Computed values

RuO2(110) [P42/mnm]/SrO(100) [Fm-3m] | r2SCAN+rVV10 (remark: this method failed a lab check: work of separation) | W_sep 0.907 J m⁻²
CaO(100) [Fm-3m]/BaS3(001) [P-421m] heterointerface | r2SCAN+rVV10 with HSE06 band edges | valence-band offset (film minus the substrate) 0.994 eV | conduction-band offset (film minus the substrate) 3.85 eV
SrMg2As2(0001) [P-3m1]/CeO2(111) [Fm-3m] | r2SCAN+rVV10 | W_sep 0.904 J m⁻² | shortest nearest-neighbor distance across the interface 2.02 Å | interfacial dipole energy -0.347 eV
KMgF3(100) [Pm-3m]/TiO2(112) [I41/amd] heterointerface | r2SCAN+rVV10 with HSE06 band edges | valence-band offset (film minus the substrate) -0.275 eV | conduction-band offset (film minus the substrate) 5.93 eV
NaCl(100) [Fm-3m]/BiCuS2(001) [Pnma] heterointerface | r2SCAN+rVV10 with HSE06 band edges | valence-band offset (film minus the substrate) -1.61 eV | conduction-band offset (film minus the substrate) 3.87 eV
NaBr(100) [Fm-3m]/CuAlTe2(110) [I-42d] heterointerface, fit 2 | r2SCAN+rVV10 with HSE06 band edges | valence-band offset (film minus the substrate) -3.24 eV | conduction-band offset (film minus the substrate) -0.0155 eV
Mg2Si(110) [Fm-3m]/BN(110) [F-43m] | r2SCAN+rVV10 | W_sep 0.796 J m⁻² | shortest nearest-neighbor distance across the interface 2.14 Å | interfacial dipole energy -1.13 eV
C49-TiSi2 on Si(001) | r²SCAN | specific interface energy γi 1.61 J m⁻²
P63mc ZnO(10-10) on I41/amd YVO4(110) | r2SCAN+rVV10 with HSE06 band edges | valence-band offset (film minus the substrate) 1.05 eV | conduction-band offset (film minus the substrate) -0.882 eV
Ag(111) [Fm-3m]/PtCoO2(0001) [R-3m] | r2SCAN+rVV10 | W_sep 4.04 J m⁻² | shortest nearest-neighbor distance across the interface 2.82 Å | work function of the film minus that of the substrate -0.676 eV
LiBr(100) [Fm-3m]/CdP2(100) [Pna21] heterointerface | r2SCAN+rVV10 with HSE06 band edges | valence-band offset (film minus the substrate) -2.09 eV | conduction-band offset (film minus the substrate) 1.92 eV
HfSiS(001) [P4/nmm]/LaSF(001) [P4/nmm] | r2SCAN+rVV10 | shortest nearest-neighbor distance across the interface 3.25 Å | interfacial dipole energy -0.0851 eV
Fm-3m TiN(100) on F-43m GaP(110) | r2SCAN+rVV10 | shortest nearest-neighbor distance across the interface 2.63 Å | interfacial dipole energy -1.65 eV
Mg(BF4)2 (magnesium fluoroborate) in P4/nnc, No. 126 | r²SCAN | lattice mismatch strain on Ge(001) (best symmetry-preserving match) 1.6 % | minimum matching area on Ge(001) within 2% lattice mismatch 32 Å² | ε_misfit for the best simple lattice match to Ge(001) without symmetry breaking 1.6 % | strain ε at the optimal simple lattice match with Ge(001) 1.6 %
Tl2Ge2O7 in C2/m | derived from HSE06 and from an estimate of the branch point (r2SCAN) | shifted branch point energy EBP above the conduction band edge 1.200 eV
Ba3Pt deposited on a-ZrO2 | r²SCAN (remark: a learned potential made the glass; this method failed a lab check: effective work function on HfO₂) | WF_eff 3.54 eV
CsBeP in P63/mmc | r²SCAN | density 3.93 g/cm^3 | energy relative to competing phases 137 meV atom⁻¹ | cohesive energy 3.08 eV atom⁻¹
LuBO3 in P31 | r²SCAN | r2SCAN electronic dielectric constant 3.46
β-Al0.25Ga1.75O3/β-AlGaO3 on β-Al0.5Ga1.5O3(−201) | a dielectric-dependent hybrid+SOC | conduction-band offset (second layer minus the first layer) 0.666 eV | computed bandgap of the first layer 5.36 eV | computed bandgap of the second layer 6.23 eV
Pm(0001) [P63/mmc]/SrO(100) [Fm-3m] | r2SCAN+rVV10 with HSE06 band edges (remark: this method failed a lab check: a barrier's change between two metals on one substrate; 4f levels left out) | Ec − EF at the interface 0.257 eV | EF − Ev at the interface 4.52 eV
Pmc21 AlGaN2(100) [wurtzite (11-20)] on Cmc21 Si2N2O(100), fit 3 | r2SCAN+rVV10 with HSE06 band edges | valence-band offset (film minus the substrate) 0.132 eV | conduction-band offset (film minus the substrate) -2.13 eV
Nb–BP(001) interface | r²SCAN | specific interface energy γi 0.339 J m⁻²
TiSi(110) [Pnma]/Zn2SnO4(100) [Imma] [spinel (110)] | r2SCAN+rVV10 (remark: this method failed a lab check: work of separation) | W_sep 2.33 J m⁻²
Cu3Sn(100) [Pmmn]/AlSb(110) [F-43m] | r2SCAN+rVV10 (remark: this method failed a lab check: work of separation) | W_sep 1.19 J m⁻²